Computed values

a-InGaZnO4 obtained at a quenching rate of 270 K ps⁻¹, O atom (bonded to 2 Ga and 1 Zn; 3.79 Å from the defect) at an O vacancy (charge 0; the missing O was bonded to 2 In and 1 Ga; nearest metals Ga at 1.1 Å, In at 2.0 Å, In at 3.0 Å, Zn at 3.2 Å and In at 3.6 Å) | r2SCAN (remark: such values missed their lab check; a learned potential made the glass; includes a lasting rearrangement of the glass) | C_Q(¹⁷O): 5.06 MHz | quadrupolar asymmetry: 0.50
α-cristobalite SiO2(101) with 4.9 single silanols per nm², etch step (*O)2(*S)SiF + CH3F(g) → (*O)2SiF2 + *S(CH3) (CH3F breaking the Si-S back bond; S in place of one of the site's O neighbours), 1.63 nm² cell | transition-state theory on HSE06-D3(BJ)//r2SCAN+rVV10 (remark: r2SCAN+rVV10 missed its lab check on barriers) | common logarithm of the rate in s⁻¹ per empty site for crossing the barrier from the gas at 1 Torr and 25 °C: -26.2 | common logarithm of the rate in s⁻¹ per empty site for crossing the barrier from the gas at 1 Torr and 250 °C: -14.3 | common logarithm of the rate in s⁻¹ per empty site for crossing the barrier from the gas at 1 Torr and 600 °C: -7.7 | log10 of the rate constant in s⁻¹ for reaction from the adsorbed state at 25 °C: -22.2 | log10 of the rate constant in s⁻¹ for reaction from the adsorbed state at 250 °C: -8.0 | log10 of the rate constant in s⁻¹ for reaction from the adsorbed state at 600 °C: -0.5